Calculated properties

Compound & Symmetry & Case & Method & Calculated band gap [eV] & experiment \\
\hline
TiSnS4 & Imma & (110) surface, 7.5 Å film & WC & 0.62 & - \\
Mg3ZnMo4O16 & C2 & - & B3PW91 & 4.28 & - \\
BaBiBO4 & C2/m & (001) surface, 12.8 Å film & HSE06 hybrid DFT & 4.68 & - \\
strontium gold antimonide (Sr$_2$Au$_2$Sb) & Immm & - & HSE06 hybrid DFT & 0.00 & - \\
Ti2ZnN & Cmcm & (001) surface, 4.1 Å film & DFT (PBEsol) & 0.00 & - \\
Ag-In compound Ag$_8$In & I4/mmm & (100)-oriented surface, d$_{slab}$ = 13.0 Å & HSE06 hybrid DFT & 0.00 & - \\
Ta-Rh-In compound Ta$_4$Rh$_5$In & P4/mmm & (110)-oriented surface, d$_{slab}$ = 6.1 Å & WC & 0.00 & - \\
mercury gallium selenide (HgGa$_2$Se$_2$) & - & (010) slab, t$_{film}$ ≈ 9 Å, surface ∥ parent {11-20}_hex & DFT-LDA & 0.72 & - \\
LaIr4B4 & P42/n & - & HSE06 hybrid DFT & 0.00 & - \\
magnesium cadmium mercury selenide (Mg$_4$CdHgSe$_6$) & P1 & - & HSE06 hybrid DFT & 2.48 & - \\
lanthanum yttrium indium selenide (LaY$_2$In$_3$Se$_6$) & C2/m & - & r²SCANh & 1.58 & - \\
CoPS & Pmn2$_1$ & - & HSE06 hybrid DFT & 1.14 & CoPS (pyrite-type derivative, tetragonal): band gap = 0.4 eV (298 K) \\
ZrHfS$_2$Te$_2$ & P2/m & 2D slab, 2L & HISS+SOC & 0.00 & - \\
AuCuSn3 & P-1 & (100) surface, 7.7 Å film & HSE06 hybrid DFT & 0.00 & - \\
Sr8S2TeSe5 & Immm & - & HSEsol & 2.81 & - \\
V-Mo compound V$_3$Mo & Fm-3m & (110)-oriented surface, d$_{slab}$ = 8.5 Å & r²SCAN+SOC & 0.00 & - \\